Computed values

rhombohedral SnGeSeTe (R3m, no. 160) by HISS => computed smallest direct gap 0.655 eV
Sc2In3AlN6 (P3m1), +3.6% biaxial strain in the (0001) plane by rSCAN => computed smallest direct gap 1.741 eV
trigonal HfSn₄Se₁₀ (P3̄m1, no. 164), +1.5% biaxial strain in the (0001) plane by LDA => computed smallest direct gap 0.753 eV
LuBiO4 (P2/c) by HSE06 => computed smallest direct gap 1.948 eV
Cd3Hg2ZnTe6 (Cm), +1.5% biaxial strain in the (001) plane by HSE06 => computed smallest direct gap 0.844 eV
monoclinic AgZn₂InSe₄ (Pm, no. 6), on the lattice of AgZn2GaSe4 by HSE06 => computed smallest direct gap 0.677 eV
rhombohedral GaLuO₃ (R3m, no. 160) by LDA => computed smallest direct gap 1.335 eV
orthorhombic SrPbHf₂O₆ (Imm2, no. 44), +0.75% biaxial strain in the (100) plane by r2SCAN => computed smallest direct gap 4.153 eV
CCl2F2 (Fdd2) by HSE06+D3(BJ) => computed smallest direct gap 7.451 eV
RbVBr6 (F-43m), on the lattice of CsVBr6 by evGW@r2SCAN => computed smallest direct gap 3.658 eV, median energy of the optical transitions 6.724 eV
monoclinic I₂Br (C2, no. 5), -1% uniaxial strain along [100] by GLLB-SC => computed smallest direct gap 2.464 eV
monoclinic BaSrCa₄P₄ (C2/m, no. 12) by r2SCAN => computed smallest direct gap 1.973 eV